Simulation summary

Formula & Space group & Functional & Result \\
\hline
CaScAl$_{2}$ intermetallic & P4/mmm, #123 & r2SCAN meta-GGA & nearest neighbours (Sc–Al) 2.93 Å; nearest neighbours (Ca–Al) 3.21 Å \\
Y$_{6}$RhGa$_{2}$ intermetallic & P-62m, #189 & r2SCAN meta-GGA & nearest neighbours (Y–Ga) 2.95 Å; nearest neighbours (Y–Rh) 2.96 Å \\
IrFrTeO$_{6}$ & Imma, #74 & r2SCAN meta-GGA & electrons per atom (filled shells, O 2p) 4.9; band centre from the valence band top (filled shells, O 2p) -3.74 eV \\
NaNi3O6 & C2/m & HSE06 hybrid DFT & calculated least direct gap 2.42 eV \\
K$_{3}$NaO$_{6}$Pu$_{2}$ & C2/c & r2SCAN meta-GGA & nearest neighbours (Pu–O) 2.25 Å; nearest neighbours (Na–O) 2.51 Å; nearest neighbours (K–O) 2.64 Å \\
nickel tin boride (Ni$_{12}$SnB$_{5}$) & Immm, #71 & r2SCAN meta-GGA & field gradient Vzz (Sn) -7.00 ×10²¹ V/m²; field gradient's asymmetry (Sn) 0.96 \\
calcium scandium bismuth oxide (Ca$_{2}$Sc$_{4}$Bi$_{3}$O$_{2}$) & I4/mmm, #139 & r2SCAN meta-GGA & states at the Fermi level 0.33 per eV per atom \\
zirconium zinc phosphide (Zr$_{2}$ZnP) & P2$_{1}$/m, #11 & r2SCAN meta-GGA & elastic constant (C46) 27.2 GPa \\
ZrTiIr intermetallic & Pnma, #62 & r2SCAN meta-GGA & electrons per atom (filled shells, Zr 4d) 3.0; band centre from the Fermi level (filled shells, Zr 4d) -2.32 eV; electrons per atom (filled shells, Ti 3d) 2.8; band centre from the Fermi level (filled shells, Ti 3d) -2.08 eV; electrons per atom (filled shells, Ir 5d) 7.9; band centre from the Fermi level (filled shells, Ir 5d) -3.45 eV \\
BaZnAl2 & R-3m & r2SCAN meta-GGA & shear modulus 28.7 GPa; Young's modulus 70.1 GPa; Poisson ratio 0.22; density 4.07 g/cm³; hydrostatic bulk modulus 41.7 GPa; universal anisotropy index 1.0 \\
cesium copper palladium chloride (Cs$_{2}$CuPdCl$_{6}$) & I4/mmm, #139 & r²SCAN+rVV10 & formation energy -1.5 eV/atom \\
lithium cobalt hydride (Li$_{5}$CoH$_{8}$) & Cmmm, #65 & HSE06 hybrid DFT & calculated least direct gap 4.53 eV; calculated band gap with spin-orbit coupling 3.58 eV \\